Simulation summary

substitutional Ga solute at the (221)[1-10] Σ9 symmetric tilt grain boundary of fcc Ag, 1 Ga per 0.51 nm² of GB, tension ⊥ GB, 0 K, fixed lateral cell, 80-site bicrystal, min. lateral size 5.8 Å, GB–GB distance 14 Å, ε = 0 at the clean bicrystal's length / r2SCAN (remark: a rearranged structure's, as it gave way in part first, so it may depend much on the loading steps) / distance between the Ag-Ga neighbours that the load stretches most (at the highest stress) 4.29 Å / largest empty-sphere radius at the maximum stress, measured to nuclear centers 2.6 Å / maximum interatomic lateral slip at the point of maximum stress 1.2 Å